Simulation summary

When the S_Si-O_i associate in diamond cubic silicon (μ_tot(q = +1) = 1 μB, μ_tot(q = 0) = 0 μB, q = 0 in a metastable atomic configuration) is calculated with DD-r2SCAN (remark: such values missed their lab check), the vertical photoionization energy for electron emission from charge state 0 is 0.48 eV and the vertical optical emission energy, defect to valence band, charge 0 before capture is 0.66 eV.

We ran DD-r2SCAN on the N_O-V_Zn associate in wurtzite zinc oxide [P63mc] (μ_tot(q = +1) = 2 μB, μ_tot(q = 0) = 1 μB, q = +1 in a metastable atomic configuration) (remark: one charge is never the lowest (negative U); such values missed their lab check) and found that its vertical photoionization energy for electron emission from charge state 0 is 2.35 eV and its vertical optical emission energy, defect to valence band, charge 0 before capture is 1.00 eV.

When the V_O defect in theta-alumina (O site with Al coordination number 3 and average bond distance 1.79 Å, supercell moment 0 μB for charge 0, 1 μB for charge -1) is calculated with HISS (remark: such values missed their lab check), the vertical photoionization energy for electron emission from charge state -1 is 1.85 eV and the vertical optical emission energy, defect to valence band, charge -1 before capture is 5.99 eV.

When the Zr_Y defect in bixbyite yttrium oxide (Y site with 6 O ligands, mean bond length 2.28 Å, net spin moment 1 μB when the charge is 0 and 0 μB when it is -1, metastable geometry at charge 0) is calculated with HSE (remark: such energies were too low in their lab check), the vertical photoionization energy for electron emission from charge state -1 is 1.57 eV.

We ran DD-r2SCAN on the W_In-V_Zn associate in InGaZnO4 (IGZO) [P2/m] (ordered-cation cell, In site, coordination number 6 (O), d_avg = 2.19 Å, M = 0 μB (q = +1), M = 1 μB (q = 0)) (remark: such values missed their lab check) and found that its vertical photoionization energy for electron emission from charge state 0 is 1.85 eV and its vertical optical emission energy, defect to valence band, charge 0 before capture is 2.23 eV.

When the Zn_Ga-V_As associate in zinc-blende gallium arsenide [F-43m] (μ_tot(q = 0) = 0 μB, μ_tot(q = -1) = 1 μB, q = 0 in a metastable atomic configuration) is calculated with r²SCAN (remark: one charge is never the lowest (negative U); such energies were too low in their lab check), the vertical photoionization energy for electron emission from charge state -1 is 0.49 eV and the vertical optical emission energy, defect to valence band, charge -1 before capture is 0.47 eV.

We ran DD-r2SCAN on the P_Si-V_Si associate in zinc-blende SiGe (ordered compound, not a random alloy, M_tot(q = -2) = 1 μB, M_tot(q = -3) = 0 μB) (remark: the same atoms are lower as another defect; such values missed their lab check) and found that its vertical photoionization energy for electron emission from charge state -3 is 0.16 eV and its vertical optical emission energy, defect to valence band, charge -3 before capture is 0.94 eV.

When B on Si's site next to Si on N's site in β-Si3N4 [P63/m] (on the N site with 3 Si neighbours at a mean 1.73 Å, net spin 0 μB at charge 0 and 1 μB at charge -1) is calculated with r²SCAN (remark: the same atoms are lower as another defect; one charge is never the lowest (negative U); such energies were too low in their lab check), the vertical photoionization energy for electron emission from charge state -1 is 2.50 eV, the vertical optical emission energy, defect to valence band, charge -1 before capture is 2.49 eV and the vertical photoionisation energy for hole release from charge state 0 is 4.98 eV.

We ran HSE on the N_O-Ta_Hf associate in monoclinic hafnium oxide (O site with 3 Hf ligands, mean bond length 2.08 Å, net spin moment 1 μB when the charge is +3 and 0 μB when it is +2, metastable geometry at charge +3) (remark: one charge is never the lowest (negative U); the pair isn't bound at some charges; the host also self-traps holes; such energies were too low in their lab check) and found that its vertical photoionisation energy for hole release from charge state +3 is 2.64 eV.

When the La_Ca defect in CaF2 (calcium fluoride) [Fm-3m] (μ_tot(q = 0) = 1 μB, μ_tot(q = -1) = 0 μB, q = -1 in a metastable atomic configuration) is calculated with DD-r2SCAN (remark: a lower electronic state was found; such values missed their lab check), the vertical photoionization energy for electron emission from charge state -1 is 2.18 eV and the vertical optical emission energy, defect to valence band, charge -1 before capture is 10.58 eV.

When the V_S defect in zinc-blende ZnS [F-43m] (net magnetization 1 μB (q = -1), 0 μB (q = -2)) is calculated with HSE (remark: such energies were too low in their lab check), the vertical photoionization energy for electron emission from charge state -2 is 0.80 eV and the vertical optical emission energy, defect to valence band, charge -2 before capture is 2.58 eV.

When the N_O-V_Ga associate in monoclinic gallium oxide (Ga site with 4 O neighbours at a mean 1.84 Å and O site with 3 Ga neighbours at a mean 1.87 Å, magnetic moment 1 μ_B at q = -1 and 0 μ_B at q = -2, metastable configuration at q = -2) is calculated with HISS (remark: one charge is never the lowest (negative U); such values missed their lab check), the vertical photoionization energy for electron emission from charge state -2 is 2.75 eV.

We ran HSE on La on Hf's site in HfZrO4 [Pc] (net spin 2 μB at charge +1 and 1 μB at charge 0) (remark: the same atoms are lower as another defect; the host also self-traps holes; such energies were too low in their lab check) and found that its vertical photoionisation energy for hole release from charge state +1 is 2.04 eV.

When the Pb_Zr defect in monoclinic zirconia [P21/c] (net magnetization 1 μB (q = +1), 0 μB (q = 0)) is calculated with HISS (remark: the host also self-traps holes; such values missed their lab check), the vertical photoionisation energy for hole release from charge state +1 is 2.21 eV.

We ran HISS on B on Al's site next to interstitial H in wurtzite AlN [P63mc] (net spin 1 μB at charge 0 and 0 μB at charge -1, in a metastable form at charge -1) (remark: one charge is never the lowest (negative U); such values missed their lab check) and found that its vertical photoionization energy for electron emission from charge state -1 is 2.63 eV and its vertical optical emission energy, defect to valence band, charge -1 before capture is 3.99 eV.

We ran HSE on the H_i defect in zinc-blende ZnTe (net magnetization 0 μB (q = +1), 1 μB (q = 0)) (remark: one charge is never the lowest (negative U); such energies were too low in their lab check) and found that its vertical photoionization energy for electron emission from charge state 0 is 1.36 eV and its vertical optical emission energy, defect to valence band, charge 0 before capture is 0.88 eV.